Crystal & Symmetry & Theory & Remark & Total magnetic moment per atom [μB/atom] \\
\hline
Rh2NbAl & Fm-3m & r2SCAN & - & 0.27 \\
alpha-Bi$_{2}$O$_{3}$ & P2$_{1}$/c & HSE06 & - & 0.00 \\
CoNi$_{3}$BaO$_{8}$ & R$\bar{3}$m & r²SCAN+U & the magnetic order is undecided & 0.08 \\
Cs$_{6}$K$_{6}$Ge$_{8}$Ta$_{6}$Si$_{4}$O$_{45}$ & P1 & r2SCAN & - & 0.00 \\
As2O5Te & C2/c & r2SCAN & - & 0.00 \\
CdGaSbS & R3m & r²SCAN+rVV10 & - & 0.00 \\
HfBaNaSbO$_{6}$ & P2$_{1}$/m & HSE06 & - & 0.00 \\
Cs2HgTe & Fm-3m & r²SCAN+rVV10 & - & 0.00 \\
Sc$_{5}$Ge$_{2}$S$_{3}$ & Cmmm & r2SCAN & - & 0.00 \\
Tl$_{5}$Ti$_{12}$C$_{8}$ & R3m & r2SCAN & - & 0.00 \\
Cu$_{6}$Mg$_{4}$Ba$_{2}$Si$_{3}$ & R$\bar{3}$m & r2SCAN & the magnetic order is undecided & 0.03 \\
ZrBeN$_{2}$ & P3m1 & HSEsol & - & 0.00 \\
HfSe$_{2}$O$_{6}$ & Pa$\bar{3}$ & r²SCAN+rVV10 & - & 0.00 \\
LaO(O2) & Cmcm & r2SCAN & the magnetic order is undecided & 0.00 \\
Hf$_{2}$Pb$_{2}$Ge$_{11}$O$_{30}$ & P$\bar{3}$1m & r²SCAN+rVV10 & - & 0.00 \\
KHf3TiN5 & R3m & r2SCAN & - & 0.00 \\
Pd4BeI & I4/mmm & r2SCAN & - & 0.00 \\
TiSi2N4 & R-3 & HSE06 & - & 0.00 \\
FeBi$_{3}$O$_{7}$ & P2$_{1}$ & r²SCAN+U+rVV10 & - & 0.00 \\
Mn$_{7}$Ag$_{8}$PoF$_{48}$ & P1 & r2SCAN & - & 0.00 \\
IrTi$_{20}$Sc$_{6}$N$_{27}$ & Fm$\bar{3}$m & r2SCAN & - & 0.00 \\
Rb2CuNbTe4 & C2 & r²SCAN+rVV10 & - & 0.00 \\
GaInZnO$_{4}$ & R3m & r2SCAN & - & 0.00 \\
IrZrAs & Pnma & r2SCAN & - & 0.00 \\
HfTl$_{2}$O$_{3}$ & Cmcm & PBEsol & - & 0.00 \\
In$_{7}$Cd$_{15}$HgCu$_{8}$BS$_{32}$ & P1 & r²SCANh & - & 0.00 \\
Ba$_{2}$BS$_{6}$ & P2$_{1}$/c & r²SCAN+rVV10 & - & 0.00 \\
Pa2N3Te & P4/nmm & r2SCAN & - & 0.00 \\
Mn$_{5}$GeSi$_{2}$ & Cmcm & r2SCAN & - & 1.79 \\
RuCd$_{8}$Cu$_{16}$Si$_{7}$Te$_{8}$S$_{24}$ & Cm & r²SCANh & - & 0.00 \\
NbZn$_{2}$Mg$_{2}$Li$_{3}$S$_{8}$ & P$\bar{4}$ & SCAN & - & 0.00 \\
Li2TiSiO5 & P4/nmm & r2SCAN & - & 0.00 \\